Computed values

When Lu2SbTe (R3m) is calculated with rSCAN, the electronic DOS in a window of about ±0.2 eV centered on the Fermi energy is 0.549 states/eV per atom and the ⟨v_F⟩ is 3.839 10⁵ m/s.

When SrPtSb2 (Cmmm) is calculated with PBEsol, the lowest zone-center optical phonon frequency (negative if imaginary) is 57.32 cm⁻¹.